Crystal & Symmetry & Method & Remark & Energy of mixing from AlB3As4 and AlB3Sb4 in the Cm structure [meV/atom] \\
\hline
AlB$_{3}$Sb$_{3}$As & Cm & optB86b-vdW & doubtful: it includes the strain energy of another functional's geometry & 13.81 \\